Simulation summary

crystal  case  method  remark  mean energy of the minority-spin In p level in the conduction band (above the valence band edge) [eV]  bottom of the minority-spin In p level in the conduction band (above the valence band edge) [eV]  top of the minority-spin In p level in the conduction band (above the valence band edge) [eV]  filling of the minority-spin In p level in the conduction band [%]  share on In of the minority-spin In p level in the conduction band [%]
3.0×10²¹ cm⁻³ In-doped SiC (polytype 4H, P63mc, C-site dopant fraction 6.25%)  dopants: neutral and periodic, site: hexagonal, neighbors: 4 Si, lattice: undoped r2SCAN, site symmetry: 3m, SOC: off  LAK on r2SCAN geometries  not checked against measurements; another form is close in energy, and other methods may prefer it  3.33  3.07  3.72  0.0  34